DFT results

formula	symmetry	case	theory	remark	result
Na7Ag5Sb4O16	P2	-	SCAN	doubtful: it includes the strain energy of another functional's geometry	ΔH_mix relative to Ag3SbO4 (P4122) and Na3SbO4 (P4122) -12.65 meV atom⁻¹
TaFe2Al	P4/mmm	Pb substituting for Al, 1 in 8	MS1	-	calculated electronic gap between occupied and empty levels 0.000 eV
ScFeSi	#129	-	HSE06	-	calculated E_gap 0.00 eV
NaCd2InS4	#121	-	LDA	-	hole effective mass (harmonic mean over directions) 0.393 m0